First-principles data

With rSCAN, we obtain for AgCaGe [#189] an electronic DOS in a window of about ±0.2 eV centered on the Fermi energy of 0.482 states/eV per atom.
With PBE, we obtain for Al3Au2Ga [#47] (at 3 GPa) a unit-cell edge length a of 3.651 Å, a cell length b of 3.969 Å, a unit-cell edge length c of 7.745 Å, a theoretical density of 8.057 g cm⁻³ and a ⟨d_NN⟩ of 2.671 Å.